When the Be_Ga–In_Ga center in gallium nitride (GaN) (charge 0, spin 1/2, about C1 symmetry, nucleus: Ga with 4 N at 1.93 to 1.96 Å, 1.94 Å from the atom with the most spin) is calculated with PBEsol on HSE06 geometries (remark: the isotropic part lacks core polarization), the isotropic hyperfine parameter a(⁶⁹Ga) is -70.9 MHz and the b(⁶⁹Ga) (axial hf term, A∥ = a + 2b) is -1.33 MHz.
When the V_O–V_O center in β-gallium oxide (charge +1, spin 1/2, on the O site with 3 Ga at a mean 1.91 Å and the O site with 3 Ga at a mean 1.87 Å, about C1 symmetry, nucleus: Ga with 5 O at 1.90 to 2.03 Å, 3.57 Å from the atom with the most spin) is calculated with PBEsol on HSE06 geometries (remark: this charge is never the stable one; the isotropic part lacks core polarization), the isotropic hyperfine parameter a(⁶⁹Ga) is 245 MHz and the b(⁶⁹Ga) (axial hf term, A∥ = a + 2b) is 11.3 MHz.